First-principles data

formula & space group & case & measured & functional & result \\
\hline
BaCd$_{2}$As$_{2}$ & P6$_{3}$/mmc & - & - & r2SCAN+rVV10 & E$_{f}$ -0.8 eV/atom \\
Mg2Al & P-62m & wavelength: 532, thickness: 10 & - & PBE, for the best-conducting or the mean polarisation & lowest plasmon resonance energy (max-conductivity or avg. polarization) 12.16 eV \\
NbSbO4 & Cc & - & - & r2SCAN+rVV10 & net magnetization 0.0 μB per atom \\
Li2NbOF5 & Cm & - & - & r2SCAN meta-GGA & mean atomic volume 11 Å^3/atom \\
Rb$_{2}$LiAlCl$_{6}$ & Fm-3m & - & - & r2SCAN+rVV10 & calculated energy band gap 4.8 eV \\
Ba2TaSbO6 & R3 & - & - & r2SCAN meta-GGA & mean atomic volume 16 Å^3/atom \\
CoSi & P-62m & - & CoSi (B20, P213): density = 6.5 g/cm³ & r2SCAN meta-GGA & mass density 5.89 g/cm^3; energy above the convex hull of competing phases 158 meV atom⁻¹; cohesive energy of the solid 5.02 eV/atom; density of states at the Fermi energy 0.24 per eV per atom \\
NaLa2FeO6 & R-3 & - & - & derived from r2SCAN+U and from harmonic phonons (PBEsol) & volumetric heat capacity at 298 K (PBEsol, harmonic approximation) 2.70 MJ/(m³·K) \\
BiOBr$_{2}$ & C2/m & - & - & r2SCAN+D4 & net magnetization 0.0 μB per atom \\
CsAs4O6Cl & P6/mmm & - & - & HSE06 hybrid DFT & calculated energy band gap 4.8 eV \\
Cr2Se2IBr & Pmmm & - & - & r2SCAN+rVV10 & DOS effective mass of electrons m$_{de}$ 0.31 mₑ; m*$_{e}$ along the lightest axis 0.05 mₑ; electron effective mass in the heaviest direction 3.05 mₑ; vertical energy gap from the conduction band edge to the next band up 0.27 eV; valence-band DOS effective mass 1.66 mₑ; effective hole mass m$_{h}$* along the direction of smallest mass 0.26 mₑ \\
MgVPt & F-43m & - & - & GGA-PBE & E$_{f}$ -0.2 eV/atom \\
Li2SnGe & P4/mmm & - & - & r2SCAN meta-GGA & E$_{f}$ -0.3 eV/atom \\
CsCoTiO$_{4}$ & P2$_{1}$/m & - & - & HSE06 hybrid DFT & calculated lowest direct bandgap 3.77 eV \\
Bi$_{2}$O$_{2}$(C$_{4}$O$_{4}$) & C2/m & - & - & r2SCAN+rVV10 & mass density 5.74 g/cm^3; energy above the convex hull of competing phases 274 meV atom⁻¹; cohesive energy of the solid 5.32 eV/atom \\
LiSi & P4/mmm & - & LiSi (I41/a): density = 1.852 g/cm³ & r2SCAN meta-GGA & mass density 2.12 g/cm^3; energy above the convex hull of competing phases 65 meV atom⁻¹; cohesive energy of the solid 3.26 eV/atom; density of states at the Fermi energy 0.24 per eV per atom \\
L12 PdCu$_{3}$ & - & - & - & r2SCAN meta-GGA & ρ(300 K) for 8 nm × 8 nm wire from r2SCAN 12.5 micro-ohm cm \\
Zr$_{3}$NbGa$_{2}$ & P-3m1 & - & - & r2SCAN meta-GGA & net magnetization 0.0 μB per atom \\
AgCuWSe$_{4}$ & I222 & - & - & r2SCAN+D4, averaged at 300 K & mean hole effective mass m$_{h}$* 1.06 mₑ \\
SnTaO3F & Pna21 & - & - & r2SCAN meta-GGA & E$_{f}$ -2.7 eV/atom \\
Hf2CN & R-3m & - & - & r2SCAN meta-GGA & E$_{f}$ -1.6 eV/atom \\
ThIrB & P2$_{1}$3 & - & - & r2SCAN meta-GGA & mean atomic volume 18 Å^3/atom \\
InRhO$_{3}$ & R3c & temperature: 300 & - & Boltzmann equation in PET-OMAD, on a structure that the potential relaxed and DFT didn't & mean LTC at 300 K (phonon Boltzmann equation, machine-learned force field) 18.13 W/(m K); lattice thermal conductivity (LTC) along the highest-LTC direction, MLFF-based BTE, 300 K 19.13 W/(m K); smallest eigenvalue of κ$_{lat}$ (ML potential, phonon BTE, T = 300 K) 16.12 W/(m K); ratio of κ$_{L}$ along the most conductive direction to that along the least conductive at 300 K (Boltzmann transport, ML interatomic potential) 1.19; average lattice thermal conductivity without isotope scattering at 300 K from the Boltzmann transport equation with a machine-learned interatomic potential 18.15 W/(m K); MLIP-predicted mean relative line width of the phonon modes at 300 K from the Peierls-Boltzmann equation 1.0 % \\
NaSbTe$_{2}$ & Cc & - & - & r2SCAN+rVV10 & mean atomic volume 33 Å^3/atom \\
SrHfN$_{2}$ & P4/nmm & - & - & HSE06 hybrid DFT & calculated energy band gap 2.6 eV \\
aluminum oxyiodide & Pmmn & - & - & r2SCAN+rVV10 & calculated energy band gap 2.6 eV \\
NbPtAu & Imm2 & - & - & phonons alone in PBEsol, at 300 K & electron MFP at 300 K 6.2 nm \\
Th2Mo2C3 & C2/m & - & - & phonons alone in r2SCAN, at 300 K & electron λ$_{mfp}$ (300 K, r2SCAN) 7.3 nm \\
CaGaSi & P-6m2 & - & - & anisotropic Eliashberg theory in r2SCAN & anisotropic Migdal–Eliashberg critical temperature T$_{c}$ calculated with r²SCAN 8.7 K \\
BaSiH & Cmcm & - & - & r2SCAN meta-GGA & mass density 3.86 g/cm^3; energy above the convex hull of competing phases 90 meV atom⁻¹; cohesive energy of the solid 3.47 eV/atom; density of states at the Fermi energy 0.26 per eV per atom \\
chromium(II,III) oxide & I4$_{1}$/amd & - & - & r2SCAN+U & mass density 5.02 g/cm^3; energy above the convex hull of competing phases 81 meV atom⁻¹ \\
Zr2CBr2 & P-3m1 & - & - & rev-vdW-DF2 & net magnetization 0.0 μB per atom \\